First-principles data

Within r2SCAN with HSE06 band edges, interstitial Fe in BN (F-43m) (remark: a lower state may be missing; such peaks were too low in GaN) is found to have an emission peak if radiative (electron capture at charge +2) of 2.57 eV.
Mo on Al's site in wurtzite AlN (P63mc) was studied in r2SCAN with HSE06 band edges (remark: such peaks were too low in GaN), where its emission peak if radiative (electron capture at charge +2) equals 3.04 eV.
Pd_Ge in GeSi3 (P-4m2) (an ordered alloy) was studied in r2SCAN with HSE06 band edges (remark: such peaks were too low in GaN; this method missed its lab check on levels), where its emission peak if radiative (electron capture at charge +1) equals 0.54 eV.
Bi_Hf in HfZrO4 (HZO) (P-1) (an ordered alloy) was studied in r2SCAN with HSE06 band edges (remark: such peaks were too low in GaN; this method missed its lab check on levels), where its emission peak if radiative (electron capture at charge +1) equals 2.47 eV.